Simulation summary

compound, case, method, remark, "log10 of the gas-surface reaction rate per open site in s⁻¹ at 1 Torr and 25 °C, gas phase as the initial state", "log10 of the gas-surface reaction rate per open site in s⁻¹ at 1 Torr and 250 °C, gas phase as the initial state", "log10 of the gas-surface reaction rate per open site in s⁻¹ at 1 Torr and 600 °C, gas phase as the initial state", log10 of the first-order rate constant in s⁻¹ for reaction of the adsorbed reactant at 25 °C, log10 of the first-order rate constant in s⁻¹ for reaction of the adsorbed reactant at 250 °C, log10 of the first-order rate constant in s⁻¹ for reaction of the adsorbed reactant at 600 °C
Si(100)-(2×1) surface with every surface dimer terminated by one I per atom, "etch step (*Si)2(*SiI)SiI + HI(g) → (*Si)2SiI2 + *SiHI (HI breaking the Si-Si dimer bond), 1.18 nm² cell", transition-state theory on HSE06-D3(BJ)//r²SCAN+rVV10, r2SCAN+rVV10 missed its lab check on barriers; a lower path may exist; includes the strain of a crowded layer, -33.0, -18.1, -10.1, -27.9, -11.2, -2.3